DFT results

Within HSE06+BSE, a sheet of ZrSHBr (#160) (2-layer-thick film) is found to have a binding energy of the first direct exciton of 0.411 eV.

Ba3PbO4 (#99) was studied in HSE06+BSE, where its binding energy of the first direct exciton equals 0.496 eV, its energy of the lowest optically active exciton equals 2.809 eV and its index of refraction at 589 nm (excitons included) equals 2.421.

Within HSE06+BSE, BeCN2 (I-4m2) is found to have a binding energy of the first direct exciton of 0.726 eV and an index of refraction at 589 nm (excitons included) of 2.003.

Within G0W0+BSE, a sheet of PbSnS2 (#14) (1-layer slab) is found to have a binding energy of the first direct exciton of 0.568 eV and an energy of the lowest optically active exciton of 2.195 eV.

CsAsF4 (#5) was studied in HSE06+BSE, where its binding energy of the first direct exciton equals 2.175 eV, its energy of the lowest optically active exciton equals 4.089 eV, its strong-absorption onset (α = 10 μm⁻¹) equals 3.973 eV, its spectral reflectance at 589 nm equals 5.542 % and its real part of the complex refractive index at 589 nm equals 1.616.

Within HSE06+BSE, a sheet of SiC (#160) (3-layer-thick film) is found to have a binding energy of the first direct exciton of 0.453 eV and an energy of the lowest optically active exciton of 2.309 eV.

As measured, CaF2 (Fm-3m) has an exciton binding energy of 1 eV (single crystal, from exciton peak to conduction band bottom, spectra accuracy about 0.6 eV, X-ray emission/quantum yield spectra). CaF2 (#136) was studied in HSE06+BSE (remark: doubtful: differences from other cells or methods may come from unequal k-meshes, smearings or other settings), where its binding energy of the first direct exciton equals 1.522 eV and its energy of the lowest optically active exciton equals 7.667 eV.

The (101) surface of Tl2SeI4 (I4/mmm) (5.9 Å film) was studied in HSE06+BSE, where its binding energy of the first direct exciton equals 1.516 eV and its energy of the lowest optically active exciton equals 1.737 eV.